DFT results

According to PBEsol on HSE06 geometries, Pt on the In site (Pt(In)) in indium monophosphide (InP) (net charge +1, S = 1 spin state, roughly Cs-symmetric) (remark: the ground state is unsure) has a net spin on all the In atoms of 0.32 electrons, a net spin on all the P atoms of 1.20 electrons and a net spin on all the Pt atoms of 0.48 electrons.
At the r²SCAN on HSE06 geometries level, Pd on the In site (Pd(In)) in cubic indium sesquioxide (charge 0, spin 1/2, on the In site with 6 O at a mean 2.18 Å, about Ci symmetry) shows a net spin on all the In atoms of 0.01 electrons, a net spin on all the O atoms of 0.36 electrons and a net spin on all the Pd atoms of 0.63 electrons.